Calculated properties

GaInAsN (P3m1) by PET-OMat-S (machine-learned potential) -> heat of formation 0.08 eV per atom
HfSn₂S₃Se₃ (R3) by MACE-MPA-0+D3(BJ) (machine-learned potential) -> heat of formation -0.78 eV per atom
CaMo2O5 (P21/m) by SOGGA (remark: doubtful: it includes the strain energy of another functional's geometry) -> heat of formation -2.05 eV per atom
stannite-type Cu₂CdGeTe₄ by MACE-MPA-0 (machine-learned potential) -> heat of formation -0.21 eV per atom
La₄O₂TeS₃ (Cm) by r²SCAN+D3(BJ) (remark: doubtful: it includes the strain energy of another functional's geometry) -> heat of formation -2.89 eV per atom
Si₂CN₄ (Aea2) by PET-OMAD-S (machine-learned potential) -> heat of formation -0.76 eV per atom
NaAgAlF₆ (sodium silver aluminum fluoride) (C2) by SevenNet-l3i5 (machine-learned potential) (remark: doubtful) -> heat of formation -2.61 eV per atom
CaGeF6 (R-3) by vdW-DF2 -> heat of formation -3.20 eV per atom
Al₃As₂P (P3m1) by PBEsol -> heat of formation -0.48 eV per atom
BaCuAs (barium copper arsenide) (P-6m2) by r²SCAN-L -> heat of formation -0.87 eV per atom
CsRb₂KF₄ (cesium rubidium potassium fluoride) (Imm2) by PET-MAD-S 1.6 (machine-learned potential) -> heat of formation -2.81 eV per atom
Fe6CoNi3 (Amm2) by SOGGA -> heat of formation 0.01 eV per atom
TiIrPtAu (Pmmm) by vdW-DF3-opt1 -> heat of formation -0.58 eV per atom
Ba2Sr2InGa3Al4 (I4mm) by PBEsol -> heat of formation -0.40 eV per atom
Hf-Ru-Zn compound Hf₂RuZn (Fm-3m) by r²SCAN+D3(BJ)+SOC -> heat of formation -0.44 eV per atom
In₅Al₂As₄Bi₃ (R3m) by vdW-DF2 (remark: doubtful: it includes the strain energy of another functional's geometry) -> heat of formation -0.09 eV per atom